InGa5Al2N8 [C222, #21] was studied in HSE06, where its lattice constant a equals 9.054 Å, its lattice constant b equals 9.051 Å and its lattice constant c equals 4.521 Å.
Within PBEsol, Ca2GeO4 [Fddd] is found to have a lattice constant a of 6.294 Å, a lattice constant b of 10.08 Å, a lattice constant c of 12.18 Å, a density of 3.726 g/cm³, a mean distance to the nearest neighbour of 1.920 Å and a mean distance from Ca to its 6 nearest neighbours of 2.375 Å. In experiments on Ca2GeO4 (α), the density is 3.62 g/cm³.
Within PBEsol, Hf3Cr2Mn7 [C2/m, #12] is found to have a lattice constant a of 8.386 Å, a lattice constant b of 4.842 Å and a lattice constant c of 8.245 Å.
Within HSE06, tetragonal double perovskite Sr2ZnWO6 is found to have a lattice constant a of 5.580 Å, a lattice constant c of 8.025 Å, a density of 6.918 g/cm³, a mean distance to the nearest neighbour of 2.064 Å and a shortest distance between two atoms of 1.908 Å.